Calculated properties

At the r2SCAN meta-GGA level, Zr4GeP3 in Pm-3m shows a mass density of 5.80 g cm⁻³, an E_hull (compound itself excluded from the hull) of 37 meV/atom, an energy of cohesion of 5.95 eV per atom and a total density of states (TDOS) at E_F of 0.43 per eV per atom.

At the HSE06 hybrid DFT level, InGaSe2 in Pmn21 shows a calculated smallest direct gap of 2.02 eV.

At the HSE06+D3 level, MoSe2 in P-6m2 shows a net magnetization of 0.00 μB/atom.

At the r2SCAN meta-GGA level, BaCaOsH6 in F-43m (remark: without LO-TO splitting) shows a highest-frequency Γ mode without LO–TO splitting of 1897 cm⁻¹.

At the r2SCAN meta-GGA level, SrIrSn2 in Cmcm shows an e-ph-limited resistivity at 300 K, minimised over current direction of 18.49 μΩ cm, an electrical resistivity anisotropy ratio (max/min) of 2.48, a phonon-limited resistivity at 77 K from the Ziman formula (r2SCAN) of 4.98 μΩ cm, a phonon-limited temperature coefficient of resistivity α (r2SCAN, 300 K) of 0.347 % per K, a τ_Drude (300 K, r2SCAN) of 11.6 fs and a Drude plasma frequency calculated with r2SCAN of 4.11 eV.

According to G0W0 with spin-orbit coupling, ScSiTe3 in R-3 has a calculated E_gap of 1.45 eV.

According to r²SCAN+rVV10, BiInSe2 in R-3m has a mass density of 7.13 g cm⁻³, an E_hull (compound itself excluded from the hull) of 89 meV/atom, an energy of cohesion of 3.08 eV per atom and a total density of states (TDOS) at E_F of 0.03 per eV per atom.

According to r²SCAN+U, ZnCo(PO4)(OH) in P-1 has a formation energy from the elements of -1.92 eV per atom.

According to r²SCAN, from the optical spectrum, CaPd3P in P4/nmm has a plasma frequency of the Drude term of 3.43 eV.

According to r2SCAN meta-GGA, SrPdP in P63/mmc has a mass density of 5.65 g cm⁻³, an E_hull (compound itself excluded from the hull) of -50 meV/atom, an energy of cohesion of 4.21 eV per atom and a total density of states (TDOS) at E_F of 0.46 per eV per atom.

According to DD-r²SCANH with spin-orbit coupling, Tl8B2Se6BrCl in Cm has a calculated E_gap of 2.08 eV.

According to r2SCAN meta-GGA, Na11Te4F3 in I-4m2 has an E_hull (compound itself excluded from the hull) of 30 meV/atom.